We ran r2SCAN0 on ordered Ga$_{0.5}$Al$_{0.5}$Se$_{0.875}$S$_{0.125}$ in P3m1, no. 156 and found that its calculated widest band gap in the vicinity of the Fermi level is 2.613 eV and its calculated energy gap between occupied and unoccupied states is 2.613 eV.